Simulation summary

We ran r²SCAN molecular dynamics on one impact of a neutral 25 eV Xe atom on Mo(110) with 0.5 ML O in threefold hollows, (2×1) (normal incidence, aim point 0.1 Å from the highest-lying Mo, line–atom distances 1.77 Å (O, 1.1 Å above top) and 1.78 Å (O, 1.1 Å above top), 0 K slab) (remark: not checked against measurements; one trajectory, not a mean) and found that its kinetic energy of the reflected Xe is 1.41 eV, its share of its energy that the reflected Xe keeps is 5.6 %, its exit angle of the reflected Xe (from the normal) is 24 degrees and its scattering angle of the reflected Xe (from its incident direction) is 156 degrees.